First-principles data

## monoclinic ZrO2 in P21/c, Sc on Zr's site, net spin 1 μB at charge 0 and 0 μB at charge -1
DD-r2SCAN results
remark: the same atoms are lower as another defect; the host also self-traps holes; from an extrapolated curve; such barriers missed their lab check, and real ones can be far lower
classical capture barrier from the configuration-coordinate curves (hole capture at charge -1): 0.00 eV
Marcus capture barrier (hole capture at charge -1): 0.01 eV

## a shorted capacitor of wurtzite ZnO (0001) between Ag(111) electrodes, 8 cation planes thick, fcc Ag strained to fit the film, abrupt single-domain model
r2SCAN+rVV10 results
remark: not checked against measurements; a band edge is near the Fermi level in r2SCAN+rVV10, so carriers may spill into the film
out-of-plane zero-field polarization of the structure in the film's middle (counted from the layered hexagonal structure): 84.2 μC/cm²

## a-Zn2SiO4, reaction Zn-O + H2 → Zn-H + H-O of one molecule with one Zn-O bond, representative Zn–O bond of 2.07 Å, attacked Zn 5-coordinated by O, leaving O bonded to 1 Si and 3 Zn at 96°, 117° and 121° to the bond, transition state
r2SCAN+rVV10 results
remark: a learned potential made the glass; reducing the cations instead may be far more favourable; a higher saddle may lie on the way
Bader charge of the attacked Zn: 1.15 e
Bader charge of the leaving O: -1.44 e
Bader charge of the molecule's attacking H: -0.41 e
Bader charge of the transferred H: 0.59 e

## N adsorbed on Ti(0001), N at its most stable site, 1.9 atoms/nm²
rev-vdW-DF2 results
remark: magnetic, but relaxed without spin
vibrational frequency of N in the fixed host (lowest of three modes): 325 cm⁻¹
vibrational frequency of N in the fixed host (middle of three modes): 440 cm⁻¹
vibrational frequency of N in the fixed host (highest of three modes): 586 cm⁻¹

## MgO in Fm-3m, F on O's site next to Ti on Mg's site, charge +1, spin 1, about C4v symmetry, nucleus: O with 6 Mg at 2.09 to 2.11 Å, 4.69 Å from the atom with the most spin, mean of 4 alike
r2SCAN on HSE06 geometries results
remark: in a test radical the isotropic part was over 25% off the all-electron value
isotropic ¹⁷O hyperfine coupling a: -0.35 MHz
axial ¹⁷O hyperfine coupling b (A∥ = a + 2b): -0.13 MHz

## freestanding Hf0.5Zr0.5O2 membrane with (011) faces and 8 cation layers, derived from the polar oIII polymorph (Pca2_1), polar axis along c, alternating Hf and Zr planes, 5 H2O adsorbed per 37 Å² surface cell on each side
r2SCAN on r2SCAN+rVV10 geometries results
remark: the same calculation in r2SCAN+rVV10 missed its lab check; includes the effect of the field from its faces' net charge; the bare film is only metastable
energy change from the bare film (per H2O taken up, negative if favorable): -1.115 eV

## W in Im-3m, (523) surface, unreconstructed, vicinal to (211)
r2SCAN+rVV10 on rescaled PBEsol geometries results
remark: not checked against measurements
surface energy: 4.17 J/m2
measured: W (Im-3m): mean surface energy 2.9 J/m² (crystal-vapor)

## gaseous MoO2ClBr, name: bromochlorodioxomolybdenum
G0W0@ωB97X-D3(BJ)//ωB97X-D3(BJ) results
remark: not checked against measurements
binding energy of occupied level 13 (counted from the highest, with levels of like energy grouped): 25.5 eV
binding energy of occupied level 14 (counted from the highest, with levels of like energy grouped): 29.1 eV

## PtAl2 in Fm-3m, cubic, C1 (fluorite) structure, hydrostatic pressure held at 4 GPa, pulled along [100] with the remaining stresses relaxed to that hydrostatic state, stress and strain zeroed after pressurization
r2SCAN results
remark: past the first instability in r2SCAN
transverse strain (along [010], at 10% tensile strain): -3.8 %
transverse strain (along [010], at 12.5% tensile strain): -4.8 %
transverse strain (along [010], at 15% tensile strain): -5.6 %
transverse strain (along [010], at 17.5% tensile strain): -6.5 %
transverse strain (along [010], at 20% tensile strain): -7.3 %
transverse strain (along [010], at 22.5% tensile strain): -8.0 %

## the aqueous cleavage of the Al-O bond of Al(OH)F(H2O)-OAl(OH)2(H2O) (a cluster model of Al2O3) by HF with H3O⁺, 3 further explicit waters, etchant at 1 mol/L, its parts already together, a path on which the metal first binds the new group
ωB97M-V/SMD//B3LYP-D4 results
remark: this method missed its lab check; includes the metal's uptake of water; the metal may hold too few waters; forms with a further bridge, which can be much lower, were left out
electronic energy of the first transition state relative to the separated reactants (Al-F forms): -145.5 kJ/mol
electronic energy of the second transition state relative to the separated reactants (Al-O breaks): -160.3 kJ/mol
electronic energy of the product complex relative to the separated reactants: -174.5 kJ/mol

## the reaction AlH2(N(CH3)2)* → AlH2* + N(CH3)2* on Al/Cu-terminated η2-CuAl(001) (axes b < c < a)
r2SCAN+rVV10//rev-vdW-DF2 results
remark: the same calculation in rev-vdW-DF2 missed its lab check
activation barrier from the adsorbed reactant: 1.27 eV
energy of the transition state relative to the gas-phase reactant: -1.64 eV

## GaN, substitutional Ir on the Ga site, charge -1, spin 3/2, about C3v symmetry, nucleus: Ir with 4 N at 2.11 to 2.14 Å, part of the defect and with the most spin
DD-PBE0 on HSE06 geometries results
remark: transition-metal guests' couplings missed their lab check; much of the isotropic part may be the PAW potential's error; the PAW potential made test molecules' isotropic parts too large; the orbital term is left out, and may be large; the isotropic part lacks core polarization
isotropic ¹⁹³Ir hyperfine coupling a: -63.6 MHz

## GaP in F-43m, cubic, Si substituting for Ga at the Ga core of a 30° Shockley partial, Burgers vector 1/6⟨112⟩, line along ⟨110⟩, glide plane (111), core structure: glide set, with its core atoms paired along the line, one defect per 15.4 Å of line
r2SCAN results
remark: this method missed its lab check in Si; includes the potential of a charged line, which depends on the cell
binding energy to the dislocation (positive if they attract, Fermi level 0.42 eV above the valence band): 0.68 eV
binding energy to the dislocation (positive if they attract, Fermi level 1.47 eV above the valence band): 0.68 eV

## GaAs (110) surface, bare before adsorption, with 11.8 × 10¹⁴ F atoms/cm² adsorbed, 1.35 nm² slab cell
RPBE//r2SCAN+rVV10 results
remark: a rebuilt layer, which a real surface needn't reach; r2SCAN+rVV10 missed its lab check on level shifts
shift of the vacuum level from the unmodified surface (against the potential deep in the slab): 1.70 eV

## abstraction RhH(CO)4(g) + CF3(g) → Rh(CO)4(g) + CHF3(g)
ωB97X-D3(BJ) results
Hirshfeld charge on the Rh in the first product: 0.12 e
C-H distance (new bond in the second product): 1.10 Å
C-H Mayer bond order (new bond in the second product): 0.99
Hirshfeld charge on the C in the second product: 0.21 e

## amorphous In-Ga-Zn oxide (In:Ga:Zn = 3:1:1), Zn atom (bonded to 4 O; 2.23 Å from the defect) at an O vacancy holding one H (charge +1; as H on metal; the missing O was bonded to 3 In and 1 Zn; nearest metals In at 2.1 Å, In at 2.2 Å, Zn at 2.2 Å, In at 2.4 Å and Ga at 2.9 Å)
r2SCAN results
remark: not checked against measurements; a learned potential made the glass; without the cell's charged background, about 0.2 eV higher per unit of positive charge; with the core hole its sign may differ
initial-state Zn 1s binding-energy shift (relative to its element's mean in the defect-free film): -0.03 eV
initial-state Zn 1s binding-energy shift (relative to the same atom without the defect): 0.14 eV

## gas-phase reaction Sn(CH3)4 + HCl → Sn(CH3)3Cl + CH4
CCSD(T)//ωB97X-D3(BJ) results
reaction enthalpy at 298 K: -124.9 kJ/mol

## BaF2 in Fm-3m, cubic, cubic fluorite, shear plane (001), shear direction [100], all other σij = 0
r2SCAN results
distance between the F-F neighbours that the load stretches most (at 17.5% shear strain): 3.348 Å
distance between the F-F neighbours that the load stretches most (at 21% shear strain): 3.397 Å
distance between the F-F neighbours that the load stretches most (at 24.5% shear strain): 3.442 Å
distance between the F-F neighbours that the load stretches most (at 28% shear strain): 3.484 Å

## α-Al2O3 in R-3c, rhombohedral, Pt interstitial, charge +1, spin 1/2, about C1 symmetry, nucleus: O with 4 Al at 1.86 to 1.99 Å, 2.48 Å from the atom with the most spin
HSE06 results
net p spin on the atom (in its PAW sphere): -0.007 electrons

## zinc-blende ZnS in F-43m, cubic, S vacancy defect, charge +2, atom: S with 4 Zn at 2.25 to 2.38 Å, 3.8 Å from the defect
PBEsol ΔSCF on r2SCAN geometries results
remark: such values missed their lab check, which had only other elements
core-level S 2p binding-energy shift (relative to the perfect crystal): 0.84 eV

## perovskite BaZrO3 with 1 La for Ba and 1 K for Ba in 8 formula units, lowest arrangement found, stress-free, space group P-4m2
HSE06 on r2SCAN+rVV10 geometries results
remark: not checked against measurements
calculated band gap: 4.90 eV

## the reaction SiH2Cl2* → SiHCl2* + H* on Si-terminated PtSi(011) (axes b < a < c) precovered with 15.8 Si per nm², 1.58 nm² cell
harmonic transition-state theory on RPBE//rev-vdW-DF2 results
remark: the search may have missed a lower arrangement of the layer; the reactant is unbound in this method, so this means little
log10 of the forward rate constant in s⁻¹ (200 °C): 4.9
log10 of the forward rate constant in s⁻¹ (300 °C): 6.0
log10 of the forward rate constant in s⁻¹ (400 °C): 6.8

## amorphous Ga-Zn mixed oxide with a molar Ga-to-Zn ratio of 1:2, O atom (bonded to 4 Zn; 2.86 Å from the defect) at an O vacancy (charge +2; the missing O was bonded to 1 Ga and 2 Zn; nearest metals Zn at 2.0 Å, Ga at 2.0 Å, Zn at 2.2 Å, Ga at 3.2 Å and Zn at 3.2 Å)
LAK on r2SCAN geometries results
remark: such values missed their lab check; a learned potential made the glass; includes a lasting rearrangement of the glass
quadrupole coupling C_Q of ¹⁷O: 1.18 MHz

## Sb2Te3, Te primary knock-on atom (PKA), quintuple-layer tetradymite, 3 bonded Sb, 140 atoms at 0 K with the r2SCAN+rVV10 lattice, PKA direction roughly 3° from [11-20], 42° from pointing at a bonded neighbour, its line passing 0.2 Å from the Te atom 4.3 Å ahead
r2SCAN molecular dynamics results
greatest kinetic energy of any other atom (after a recoil of 14.3 eV): 5.0 eV

## gas-phase protolysis Cu(P(CH3)3)Cp + HI → Cu(P(CH3)3)I + CpH
ωB97M-V//ωB97X-D3(BJ) results
remark: this method missed its lab check on transition metals' reaction enthalpies
reaction enthalpy at 298 K: -77.7 kJ/mol
Gibbs energy of reaction at 100 °C and 1 bar: -83.5 kJ/mol
Gibbs energy of reaction at 200 °C and 1 bar: -85.1 kJ/mol
Gibbs energy of reaction at 300 °C and 1 bar: -86.6 kJ/mol
Gibbs energy of reaction at 400 °C and 1 bar: -87.8 kJ/mol

## α-cristobalite SiO2(101) with 4.9 single silanols per nm², band of the symmetric C-H stretch of CH3 bonded to N (6 modes per cell) at the reacting site after the step O-H* + Mo(NMe2)4 → O-Mo(NMe2)3* + HNMe2, 1.6 nm² cell
r2SCAN+rVV10 results
remark: not checked against measurements; the product may have lower forms
infrared intensity (per cell, field normal to the surface): 270 km/mol

## bare Ta(110) slab, O atom (in C5MoO5; bonded to C, and to 3 Ta of the surface; one of 3 alike) of the adsorbed product of the step Mo(CO)6 → Mo(CO)5* + CO*, coverage 0.81 × 10¹⁴ cm⁻²
RPBE ΔSCF on r2SCAN+rVV10 geometries results
remark: not checked against measurements; the product may have lower forms
core-level O 1s binding-energy shift (relative to O bonded to C in gaseous hexacarbonylmolybdenum, after adding the adsorbate-free surface's work function): -2.79 eV

## CuBe in Pm-3m, in tension along [110], other stresses relaxed
r2SCAN results
remark: past the first instability in r2SCAN
transverse strain (perpendicular to the load and to [001], at 22.5% tensile strain): 2.3 %
transverse strain (perpendicular to the load and to [001], at 25% tensile strain): 2.4 %

## amorphous In-Ga oxide (In:Ga = 1:5), Ga atom (with a share of the trapped electrons; neighbours O at 1.89, 1.90 and 1.93 Å; nearest metal Ga at 2.56 Å; 1.77 Å from the defect) at an O vacancy (charge 0; the missing O was bonded to 3 Ga; nearest metals Ga at 1.5 Å, Ga at 1.8 Å, Ga at 2.4 Å, Ga at 2.9 Å and In at 3.6 Å)
r2SCAN ΔSCF results
remark: not checked against measurements; a learned potential made the glass
core-level Ga 2p binding-energy shift (relative to its element's mean in the defect-free film): -0.66 eV

## rhombohedral Bi2Se3 in R-3m, Pb on Bi's site
DD-RSH-CAM results
distance from the Pb atom to its nearest neighbour, Se (charge -1): 2.96 Å
displacement of the Pb atom from the lattice site (charge -1): 0.07 Å

## Ir(111)-(2×2) with 0.25 ML of O in fcc sites, reacted GaCl3 (split into Cl2Ga (on Ir) and Cl (on Ir)), coverage 0.98 × 10¹⁴ cm⁻²
r2SCAN on r2SCAN+rVV10 geometries results
remark: other products may be lower
work function with the adsorbate: 6.18 eV

## amorphous In-Ga-Zn oxide (In:Ga:Zn = 1:3:6), Zn atom (bonded to 4 O; 3.65 Å from the defect) at interstitial H (charge -1; as H on metal; nearest metals Zn at 1.7 Å, Zn at 1.8 Å, Zn at 1.9 Å, Zn at 2.4 Å and Ga at 3.1 Å)
LAK on r2SCAN geometries results
remark: such values missed their lab check; a learned potential made the glass; usually not the lowest form at this charge; includes a lasting rearrangement of the glass
quadrupole coupling C_Q of ⁶⁷Zn: 35.1 MHz